Calculated properties

When Zr2Fe3Ge (No. 194) is calculated with PBE, the magnetic moment is 0.66 μB/atom.

We ran r2SCAN on Fe3Ag3Ga2 (No. 47) and found that its magnetic moment is 1.02 μB/atom.

We ran r2SCAN on Mn2NiGaN (No. 123) (+5.4% shear strain between [001] and [100]) and found that its magnetic moment is 1.08 μB/atom.

We ran rev-vdW-DF2 on GeReSe4 (P3m1) (at 0.5 GPa) and found that its magnetic moment is 0.12 μB/atom.

We ran rVV10 on SrCeNiO4 (No. 107) and found that its magnetic moment is 0.16 μB/atom.

We ran PBE on NiIn2S4 thiospinel (remark: not the ground state) and found that its magnetic moment is 0.24 μB/atom.

We ran AM05 on Sr2TiMnO6 (No. 123) (remark: not the ground state) and found that its magnetic moment is 0.30 μB/atom.

We ran LAK on Co3Cu3Ni2 (No. 25) and found that its magnetic moment is 0.88 μB/atom.